r²SCAN+rVV10 run on Ba2LuGa3O8 in P4/mmm finished: D_calc = 7.40 g/cc, signed distance to the hull of all other phases (positive above) = 62 meV/atom, crystal binding energy relative to isolated atoms = 5.62 eV atom⁻¹
r²SCAN+U run on Fe13O20 in #88 finished: D_calc = 4.77 g/cc, D(EF) = 0.308 per eV per atom
r²SCAN run on W2Mn4Fe8Si4Bi5 in #65 finished: D_calc = 9.53 g/cc, crystal binding energy relative to isolated atoms = 4.07 eV atom⁻¹, D(EF) = 0.481 per eV per atom
r²SCAN+U run on V2MnY2Si3O12 in #142 finished: D_calc = 4.60 g/cc
r²SCAN run on ordered CuHg0.5Zn1.5AlTe4 in #5 finished: D_calc = 5.77 g/cc, signed distance to the hull of all other phases (positive above) = 5 meV/atom, crystal binding energy relative to isolated atoms = 2.82 eV atom⁻¹
r²SCAN run on AuKC in #63 finished: D_calc = 5.66 g/cc, crystal binding energy relative to isolated atoms = 4.17 eV atom⁻¹, D(EF) = 0.102 per eV per atom
optB88-vdW run on WSbAsSe2 in #149 finished: D_calc = 6.80 g/cc, signed distance to the hull of all other phases (positive above) = 40 meV/atom
r²SCAN+U run on wolframite-type MoNiO4 in #13 finished: D_calc = 5.69 g/cc, signed distance to the hull of all other phases (positive above) = -65 meV/atom
r²SCAN+rVV10 run on InW3Te3 in P63/m finished: D_calc = 9.70 g/cc, signed distance to the hull of all other phases (positive above) = 106 meV/atom, crystal binding energy relative to isolated atoms = 5.13 eV atom⁻¹, D(EF) = 0.06 per eV per atom
r²SCAN run on pyrochlore Tm2Ge2O7 finished: D_calc = 8.36 g/cc
r²SCAN run on Cu5S3 in C2/m, no spin finished: D_calc = 5.38 g/cc, crystal binding energy relative to isolated atoms = 3.76 eV atom⁻¹, D(EF) = 0.367 per eV per atom
r²SCAN run on Mg4PoSe3 in P-3m1 finished: D_calc = 5.01 g/cc, signed distance to the hull of all other phases (positive above) = 76 meV/atom, crystal binding energy relative to isolated atoms = 3.30 eV atom⁻¹
r²SCAN run on Mg4Ba2Ge3 in #189 finished: D_calc = 4.19 g/cc, signed distance to the hull of all other phases (positive above) = 7 meV/atom, crystal binding energy relative to isolated atoms = 3.05 eV atom⁻¹
r²SCAN run on Ti10Hf4N15 in #85 finished: D_calc = 7.67 g/cc, signed distance to the hull of all other phases (positive above) = 37 meV/atom, crystal binding energy relative to isolated atoms = 6.86 eV atom⁻¹, D(EF) = 0.32 per eV per atom
r²SCAN run on Ga19B5N24 in P1, no spin finished: D_calc = 5.62 g/cc, crystal binding energy relative to isolated atoms = 4.78 eV atom⁻¹
r²SCAN run on Ta3GaAg4O12 in #11 finished: D_calc = 8.83 g/cc, signed distance to the hull of all other phases (positive above) = 64 meV/atom, crystal binding energy relative to isolated atoms = 5.51 eV atom⁻¹, D(EF) = 0.21 per eV per atom
r²SCAN run on Cu56Au12Si9 in R-3 finished: D_calc = 10.59 g/cc, signed distance to the hull of all other phases (positive above) = 54 meV/atom, crystal binding energy relative to isolated atoms = 3.92 eV atom⁻¹, D(EF) = 0.28 per eV per atom
r²SCAN run on PbHf15O32 in P1 finished: D_calc = 10.10 g/cc, signed distance to the hull of all other phases (positive above) = 9 meV/atom, crystal binding energy relative to isolated atoms = 7.56 eV atom⁻¹
r²SCAN run on Zn3Ni8Si13 in #148 finished: D_calc = 5.43 g/cc, signed distance to the hull of all other phases (positive above) = 11 meV/atom, crystal binding energy relative to isolated atoms = 4.62 eV atom⁻¹, D(EF) = 0.26 per eV per atom
r²SCAN+U+rVV10 run on Cu7O8 in #12 finished: D_calc = 6.02 g/cc, D(EF) = 0.139 per eV per atom
r²SCAN run on Ni3SmGe3 in #139 finished: D_calc = 8.56 g/cc, signed distance to the hull of all other phases (positive above) = 55 meV/atom, D(EF) = 0.47 per eV per atom
r²SCAN run on Co6Sc12Sb in #204 finished: D_calc = 4.65 g/cc, signed distance to the hull of all other phases (positive above) = 42 meV/atom, crystal binding energy relative to isolated atoms = 4.46 eV atom⁻¹, D(EF) = 0.50 per eV per atom
r²SCAN run on Cs2Cd2O3 in P21/m finished: D_calc = 5.80 g/cc, signed distance to the hull of all other phases (positive above) = 10 meV/atom, crystal binding energy relative to isolated atoms = 2.96 eV atom⁻¹
r²SCAN+rVV10 run on Ca2SrF6 in #174 finished: D_calc = 4.10 g/cc, signed distance to the hull of all other phases (positive above) = 33 meV/atom, crystal binding energy relative to isolated atoms = 5.55 eV atom⁻¹